At the r²SCAN+D3(BJ) level, ZrAuBr6 (P-1, no. 2) shows an E_f of -1.18 eV atom⁻¹.
At the DFT-PBEsol level, LaBiAl2O6 (Imm2) (-3% uniaxial strain along [100]) (remark: without LO-TO splitting) shows a highest optical phonon frequency at Γ of 752 cm^-1.